(101)-oriented alpha-cristobalite SiO2 with 4.9 surface NH2 sites per nm², band of the Si-N stretch of NH bonded to Hf and Si (mixed with the motion of the slab's own bonds; one mode per cell) at the reacting site after the step N-H* + HfCl4 → N-HfCl3* + HCl, 1.6 nm² cell / r²SCAN+rVV10 (remark: not checked against measurements; one of several forms of this termination; the product may have lower forms) / integrated IR absorption intensity per cell, polarised along the surface normal: 120 km/mol
β-Si3N4(0001) with 6.0 Cl and 6.0 NH per nm², band of the N-H stretch of weakly hydrogen-bonded NH bonded to two Si (9 modes per cell), 1.5 nm² cell / PBEsol (remark: not checked against measurements; rough, from few k-points) / per-cell infrared absorption intensity summed over x and y in the surface plane: 620 km/mol
Si(110) surface with all other sites capped by H, band of the antisymmetric B-H stretch of BH2 bonded to Si (one mode per cell) at the reacting site after the step BH3(g) → BH2* + H* (at two bonded surface atoms (bare Si and bare Si)), 1.3 nm² cell / r²SCAN+rVV10 (remark: not checked against measurements; this method's intensities are noisy on Si and Ge, and weak ones by twofold or more; the product may have lower forms) / integrated IR absorption intensity per cell, polarised along the surface normal: 1.0 km/mol
clean Si0.25Ge0.75(001)-2×1, band of the Ge-H stretch of GeH3 bonded to Si (one mode per cell) at the reacting site after the step GeH4(g) → GeH3* + H* (at the two atoms of one dimer (bare Si and bare Si)), 2.5 nm² cell / r²SCAN+rVV10 (remark: not checked against measurements; this method's intensities are noisy on Si and Ge, and weak ones by twofold or more; the product may have lower forms) / integrated IR absorption intensity per cell, polarised along the surface normal: 29 km/mol
hydroxylated (-111) surface of monoclinic HfO2 with 2.3 terminal OH/nm², 2.3 bridging OH/nm² and 2.3 H2O/nm², band of the torsion of OH bonded to Hf (3 modes per cell), 1.3 nm² cell / PBEsol (remark: not checked against measurements; rough, from few k-points) / per-cell infrared absorption intensity summed over x and y in the surface plane: 100 km/mol
Ge(100)-(2×1), with one H on each dimer atom, band of the scissor of CH2 bonded to C and N (mixed with the antisymmetric deformation of CH3 bonded to C; 3 modes per cell) at the reacting site after the step Ge-H* + Hf(NEtMe)4 → Ge-Hf(NEtMe)3* + HNEtMe, 1.3 nm² cell / PBEsol (remark: not checked against measurements; the product may have lower forms) / integrated IR absorption intensity per cell, polarised along the surface normal: 0.8 km/mol
diamond(111) with 1 ML of H (one on each surface C atom), band of the bend of CH bonded to three C (2 modes per cell) at the reacting site before the step C-H* + HfCl4 → C-HfCl3* + HCl, 0.9 nm² cell / PBEsol (remark: not checked against measurements) / integrated IR absorption intensity per cell, polarised along the surface normal: 0.0 km/mol